| compound | symmetry | system | functional | result |
|---|---|---|---|---|
| Ag₂PdO₂ | Immm | -2% biaxial strain in the (010) plane | r²SCAN | energy relative to the unstrained cell 5.763 meV/atom; mean in-plane stress, positive in tension -3.368 GPa |
| V3Al2C2N3 | R3m | - | LDA | density of states within about 0.2 eV of the Fermi level 0.381 states/eV per atom |
| Sr₄Ga₆O₁₂S | I4̄3m | - | GGA-PBEsol | calculated smallest direct gap 2.582 eV |
| SrCa₃Cu₄ | P3m1 | +2% uniaxial strain along [1-100], other dimensions held | HSE | calculated band gap 0.00 eV |
| Au12Zn3Sn | P4/mmm | - | PET-OMAD-S (machine-learned potential) | elastic constant C11 156.5 GPa; elastic constant C12 132.5 GPa; elastic constant C13 129.6 GPa; elastic constant C33 147.5 GPa; elastic constant C44 -0.12 GPa |
| Ni₈In | I4/mmm | spins ferromagnetic | r²SCAN | formation energy 0.01 eV per atom |
| MgCd₂S₃ | P3m1 | - | PET-OMAD-S (machine-learned potential) | volume 24.0 Å³ per atom |
| LaYFe2CSi2 | Cm | +2.4% uniaxial strain along [010], other dimensions held | r2SCAN+SOC | density of states within about 0.2 eV of the Fermi level 0.428 states/eV per atom |
| MoPdSe₄ | P2₁/c | - | mBEEF | density of states within about 0.4 eV of the Fermi level 0.565 states/eV per atom |
| ZnHfO₃ | R3̄ | on the lattice of ZnTiO3 | GGA-PBEsol | mean distance to the nearest neighbour 1.960 Å; mean distance from the Hf site to its 6 nearest neighbours 2.037 Å |
| Ga2AlB2P5 | R3m | - | GGA-PBEsol | electron effective mass 0.46 electron masses |
| BiTeSe₃ | P2₁/m | at 2 GPa | LAK | density of states within about 0.2 eV of the Fermi level 0.290 states/eV per atom |
| Ga₅AlB₂N₈ | P3m1 | - | TASK | calculated band gap 3.66 eV |
| Sn2TeSe | P-6m2 | - | GGA-PBEsol | density of states within about 0.2 eV of the Fermi level 0.214 states/eV per atom; mean Fermi velocity 6.362 10⁵ m/s |
| Pd₃PtNi₆ | Pm | Pm order with 54% unlike pairs | HSE | magnetic moment 0.72 μB per atom |
| UReB₃ | P6₃/mmc | +1.2% biaxial strain in the (0001) plane | GGA-PBEsol | lowest optical phonon at the zone centre (negative if imaginary) 123.1 cm⁻¹ |